formula & symmetry & functional & remark & ΔH$_{mix}$ relative to ScAl$_{2}$ (Fd$\bar{3}$m) and ScGa$_{2}$ (Fd$\bar{3}$m) [meV per atom] \\
\hline
ordered ScAl$_{0.5}$Ga$_{1.5}$ & R$\bar{3}$m & PBE & doubtful: it includes the strain energy of another functional's geometry & -16.84 \\